First-principles data

| Formula | Space group | Functional | Remark | Result |
|---|---|---|---|---|
| LuIrAl | P-62m | HISS | - | average DOS within approximately ±0.2 eV of the Fermi level 0.424 states/eV per atom |
| Fe2MnNi4 | Imm2 | GGA-PBEsol | doubtful | average DOS within approximately ±0.2 eV of the Fermi level 1.215 states/eV per atom; spin polarization near E_F -31.72 %; largest on-site spin moment 2.528 μ_B |